Computed values

crystal & symmetry & case & functional & remark & result \\
\hline
C interstitial near the interface of SiO$_{2}$ on the (0001) and (000-1) faces of 4H-SiC, model 3 & - & 4.9 Å into the amorphous SiO2 from interface 1, the Si face, (0001), of 4H-SiC against SiO2, bonded to 1 O + 1 Si at charge +2, bonded to 1 O + 2 Si at charge -1, Fermi level at the VBM of 4H-SiC, against graphite & DFT-r2SCAN & one site in one model; includes a wider rearrangement of the stack; the defect moves or rebonds away from this site; not converged with the cell's size; its depth differs with its charge; not checked against measurements & formation energy, charge state +2 4.82 eV \\
atomic Ru adsorbed on Ru/Si-terminated CsCl-type RuSi(110) precovered with 12.3 Si per nm² & - & periodic surface cell of 0.97 square nanometres & rev-vdW-DF2 & this method missed its lab check on clean surfaces; the surface itself rearranges & formation energy, Ru(s) reference -0.39 eV; weakening of adsorption relative to the clean surface (positive if weaker) -2.25 eV \\
O interstitial in 1:1:2 (In:Ga:Zn) amorphous In-Ga-Zn oxide & - & at a site where it rests at charge 0 as a peroxide ion, with O bonded to Zn at 1.97 Å, In at 2.17 Å, and O bonded to Zn at 2.06 Å, Zn at 2.06 Å, Zn at 2.41 Å, Fermi level at the conduction band minimum, against ½O2 & DFT-HSE06 & a learned potential made the glass; not checked against measurements, and a related check on crystals missed; a single hole may be bound too weakly; one site in one model & formation energy of the defect in the -1 charge state 0.54 eV \\
Mo(C$_{6}$H$_{6}$) adsorbed on the Mo(110) surface precovered with 11.4 × 10^14 O atoms/cm² & - & periodic surface cell of 1.75 square nanometres & RPBE//rev-vdW-DF2 & the same calculation in rev-vdW-DF2 missed its lab check on clean surfaces; the layer rearranges into a higher form than its reference, and a lower one may exist; the layer has a lower arrangement that the search missed & formation energy w.r.t. Mo(s) + CH$_{4}$(g) + H$_{2}$(g) 8.04 eV \\
Cl dopant at the O site of amorphous Ga-Zn-O with cation ratio Ga:Zn = 1:1 & - & O site originally coordinated by two Ga (1.86, 1.87 Å) and one Zn (1.93 Å), Fermi level at the CBM, referenced to ½Cl$_{2}$ and ½O$_{2}$ & DFT-HSE06 & a learned potential made the glass; not checked against measurements; one site in one model; the ion has left its site, so it's more like an interstitial near a neutral vacancy & formation energy of the defect in the -1 charge state 2.47 eV \\
SiHCl2 adsorbed on Si-terminated IrSi(011) (axes b < a < c) precovered with 4.4 PF3 per nm² & - & 1.57 nm² cell & RPBE//rev-vdW-DF2 & the same calculation in rev-vdW-DF2 missed its lab check on clean surfaces & ΔE$_{f}$ (vs. HCl(g), SiH$_{4}$(g), H$_{2}$(g)) -0.11 eV \\
SiH$_{3}$SiH$_{2}$ on the Ni/Si-terminated (111) surface of NiSi at an initial CH$_{2}$CHCH$_{2}$ coverage of 1.7 nm⁻² & - & periodic surface cell of 1.16 square nanometres & RPBE//rev-vdW-DF2 & the same calculation in rev-vdW-DF2 missed its lab check on clean surfaces & formation energy (reference species: SiH$_{4}$(g), H$_{2}$(g)) -0.27 eV; weakening of adsorption relative to the clean surface (positive if weaker) 0.11 eV \\
interstitial H atom close to the interface between SiO$_{2}$ and Si(001) (model no. 2) & - & 1.2 Å into the Si from interface 1, bonded to 2 Si at charge +1, bonded to 1 O at charge -1, Fermi level at the VBM of Si, against H2 molecules & DFT-HSE06 & one site in one model; not checked against measurements & formation energy, charge state +1 0.27 eV; formation energy, charge state 0 0.82 eV \\
CH3CCHC(CH3)O adsorbed on Al/Ru-terminated RuAl(110) & - & - & optB88-vdW//rev-vdW-DF2 & the same calculation in rev-vdW-DF2 missed its lab check & ΔE$_{f}$ (vs. CH$_{4}$(g), H$_{2}$O(g), H$_{2}$(g)) 3.60 eV \\
atomic hydrogen adsorbed on iridium (111) with iodine preadsorbed at 4.8 atoms/nm² & - & periodic surface cell of 1.03 square nanometres & optB88-vdW//rev-vdW-DF2 & the same calculation in rev-vdW-DF2 missed its lab check on clean surfaces & formation energy relative to H$_{2}$(g) -0.45 eV; weakening of adsorption relative to the clean surface (positive if weaker) 0.02 eV \\
SiCl$_{3}$* on Rh(100) & - & - & optB88-vdW//rev-vdW-DF2 & the same calculation in rev-vdW-DF2 missed its lab check; some starts fell apart, so it may be short-lived & ΔE$_{f}$ (vs. HCl(g), SiH$_{4}$(g), H$_{2}$(g)) -4.45 eV \\
interstitial H near the SiO$_{2}$/Al$_{0.25}$Ga$_{0.75}$N interfaces on both polar faces & - & 3.6 Å into a-SiO$_{2}$, interface 2 = N-face (000$\bar{1}$) Al$_{0.25}$Ga$_{0.75}$N in contact with SiO$_{2}$, 1 O bonding in the +1 charge state, 1 Ga bonding in the -1 charge state, Fermi energy at the Al$_{0.25}$Ga$_{0.75}$N VBM, H$_{2}$ molecules as reference & DFT-HSE06 & one site in one model; not checked against measurements & formation energy, charge state +1 -2.99 eV \\
oxygen vacancy near the a-ZrO$_{2}$/a-SiO$_{2}$ interface & - & d = 4.0 Å into a-ZrO$_{2}$ from interface 2, 3 Zr nearest neighbors, E$_{F}$ − E$_{V}$(a-ZrO$_{2}$) = 0, O$_{2}$-molecule chemical potential & DFT-r2SCAN & one site in one model; not checked against measurements & formation energy, charge state +1 3.40 eV; formation energy, charge state 0 6.19 eV \\
Cl interstitial defect near the interface between SiO$_{2}$ and the underlying Si$_{3}$N$_{4}$ & - & distance to interface 2 = 2.5 Å, in a-SiO$_{2}$, CN(N) = 1 at q = +1, CN(Si) = 1 at q = -1, E$_{F}$ - E$_{VBM}$(a-Si$_{3}$N$_{4}$) = 0, μ referenced to Cl$_{2}$ molecules & DFT-r2SCAN & one site in one model; not checked against measurements & formation energy, charge state 0 1.84 eV; formation energy, charge state -1 2.46 eV \\
CHCHCHCHCHC* on Pt(111) & - & - & r2SCAN+rVV10//rev-vdW-DF2 & the same calculation in rev-vdW-DF2 missed its lab check & formation energy (reference species: CH$_{4}$(g), H$_{2}$(g)) 6.01 eV \\
Al(CH3CH(CH2)CH3)(N(CH3)2) adsorbed on Al-terminated D023-ZrAl3(110) & - & - & optB88-vdW//rev-vdW-DF2 & the same calculation in rev-vdW-DF2 missed its lab check & formation energy taking Al(s), CH$_{4}$(g), NH$_{3}$(g) and H$_{2}$(g) as the reference states 2.04 eV \\
SiH$_{2}$I* on I-precovered Ni-terminated δ-Ni$_{2}$Si(100) (cell axes ordered b < a < c, 5.7 I per nm²) & - & periodic surface cell of 1.05 square nanometres & RPBE//rev-vdW-DF2 & the same calculation in rev-vdW-DF2 missed its lab check on clean surfaces; an adsorbed state may be short-lived & ΔE$_{f}$ (vs. SiH$_{4}$(g), HI(g), H$_{2}$(g)) 0.16 eV \\
Ni$_{2}$Al$_{3}$ & P$\bar{3}$m1 & neutral point defect Vac$_{Al}$, element-rich limits at μ$_{i}$ = μ$_{i}$(pure element) or where a vacancy formation energy reaches zero, other compounds neglected & PBEsol on r2SCAN geometries & not checked against measurements & defect formation energy (Ni-rich) 2.12 eV; defect formation energy (Al-rich) 3.15 eV \\
atomic H adsorbed on Si-terminated Mo3Si(110) precovered with 17.7 Si per nm² & - & 1.35 nm² cell & RPBE//rev-vdW-DF2 & the same calculation in rev-vdW-DF2 missed its lab check on clean surfaces; the surface itself rearranges; the layer rearranges into a lower form than its reference; the search may have missed a lower arrangement of the layer & formation energy relative to H$_{2}$(g) -0.29 eV; weakening of adsorption relative to the clean surface (positive if weaker) -0.36 eV \\
an O vacancy near the interface of HfO2/SiO2 on Si(001) & - & 2.3 Å into the amorphous SiO2 from interface 3, the second interface of SiO2 with HfO2, at a site bonded to 2 Si, Fermi level at the VBM of Si, against O2 molecules & DFT-r2SCAN & one site in one model; includes a wider rearrangement of the stack; not converged with the cell's size; not checked against measurements & formation energy, charge state +2 6.60 eV \\
oxygen vacancy near the a-ZrO$_{2}$/a-Al$_{2}$O$_{3}$ interface & - & 5.2 Å from interface 1 in a-Al$_{2}$O$_{3}$, coordinated by 3 Al, E$_{F}$ at the a-ZrO$_{2}$ VBM, chemical potential referenced to O$_{2}$ molecules & HISS & one site in one model; not checked against measurements & formation energy, charge state +1 4.18 eV; formation energy, charge state 0 7.15 eV \\
interstitial H near the interface of amorphous Al2O3 on SnO(001) & - & 0.2 Å into the SnO from interface 1, bonded to 1 O at charge +1, bonded to 1 Sn at charge -1, Fermi level at the VBM of SnO, against H2 molecules & r2SCAN+rVV10 & one site in one model; not checked against measurements & formation energy, charge state +1 0.12 eV; formation energy, charge state 0 1.51 eV; formation energy, charge state -1 0.97 eV \\
N on O's site in amorphous In-Zn oxide (In:Zn = 5:1) & - & at an O site originally bonded to In at 2.05 Å, In at 2.09 Å, In at 2.09 Å, Fermi level at the conduction band minimum, against ½N2 and ½O2 & HSE06 (relaxed in HSE06) & a learned potential made the glass; not checked against measurements, and a related check on crystals missed; one site in one model; may include the glass's own relaxation & formation energy of the defect in the 0 charge state 4.59 eV \\
atomic O adsorbed on Al/Co-terminated CoAl(110) precovered with 6.6 AlCl per nm² & - & periodic surface cell of 0.91 square nanometres & rev-vdW-DF2 & this method missed its lab check on clean surfaces & formation energy (reference species: H$_{2}$O(g), H$_{2}$(g)) -0.65 eV; weakening of adsorption relative to the clean surface (positive if weaker) 0.12 eV \\
In vacancy near the heterointerface of In$_{0.5}$Ga$_{0.5}$As grown pseudomorphically on InP(001) & - & 3.7 Å into the InP from interface 1, at a site bonded to 4 P, Fermi level at the VBM of In0.5Ga0.5As, against tetragonal In & HISS & one site in one model; a hybrid's energy for a metal is a doubtful reference; not checked against measurements & formation energy, charge state -2 5.74 eV; formation energy, charge state -3 6.49 eV \\
interstitial O near the interface of orthorhombic Hf0.5Zr0.5O2(100) on amorphous SiO2 & - & 0.4 Å into the orthorhombic Hf0.5Zr0.5O2 from interface 1, bonded to 1 Hf + 2 O at charge +2, bonded to 1 Hf + 1 Si + 1 Zr at charge -2, Fermi level at the VBM of orthorhombic Hf0.5Zr0.5O2, against O2 molecules & HISS & one site in one model; not checked against measurements & formation energy, charge state +2 -2.62 eV \\
H_i defect in amorphous In-Si oxide, cation ratio In:Si = 5:1 & - & mean over sites, E$_{F}$ = E$_{c}$, versus ½H$_{2}$ & HSE06 (relaxed in HSE06) & a learned potential made the glass; not checked against measurements; some of its traps are shallow in r2SCAN, and may ionise in a larger cell & formation energy of the defect in the -1 charge state 0.40 eV \\
Zn on Si's site near the interface of pseudomorphic Si0.75Ge0.25 on Si(001) & - & 2.0 Å into the Si0.75Ge0.25 from interface 1, at a site bonded to 4 Si, Fermi level at the VBM of Si0.75Ge0.25, against hcp Zn and Si & DFT-r2SCAN & one site in one model; not checked against measurements & formation energy, charge state -1 1.88 eV; formation energy, charge state -2 2.11 eV \\
near-interface Ge vacancy in SiO$_{2}$/Si$_{0.5}$Ge$_{0.5}$(001) (Si$_{0.5}$Ge$_{0.5}$ pseudomorphic to Si) & - & d = 9.0 Å into Si$_{0.5}$Ge$_{0.5}$, interface 2, 2 Ge + 2 Si neighbours bonded to the site, E$_{F}$ at VBM of Si$_{0.5}$Ge$_{0.5}$, Ge reference & DFT-HSE06 & one site in one model; a nearby site is lower; a lower state of another sort isn't counted; not checked against measurements & formation energy, charge state 0 3.37 eV \\
CHCHCHCHCHCCHCH adsorbed on Al/Cu-terminated η2-CuAl(001) (axes b < c < a) & - & - & rev-vdW-DF2 & this method missed its lab check & formation energy (reference species: CH$_{4}$(g), H$_{2}$(g)) 9.08 eV \\
Me-amd adsorbed on Ru(10-15) precovered with 23.6 B per nm² & - & 1.35 nm² cell, Me-amd: N,N'-dimethylacetamidinate & optB88-vdW//rev-vdW-DF2 & the same calculation in rev-vdW-DF2 missed its lab check on clean surfaces; the surface itself rearranges; the layer rearranges into a higher form than its reference, and a lower one may exist; the search may have missed a lower arrangement of the layer & ΔE$_{f}$ (vs. CH$_{4}$(g), NH$_{3}$(g), H$_{2}$(g)) 0.98 eV; weakening of adsorption relative to the clean surface (positive if weaker) -0.84 eV \\
AlH(CH3) adsorbed on Al-terminated Al3Ta(110) precovered with 5.7 I per nm² & - & 1.4 nm² cell & rev-vdW-DF2 & this method missed its lab check on clean surfaces; the layer rearranges into a higher form than its reference, and a lower one may exist; an adsorbed state may be short-lived & formation energy from bulk Al and gaseous CH$_{4}$ -0.21 eV; weakening of adsorption relative to the clean surface (positive if weaker) -0.25 eV \\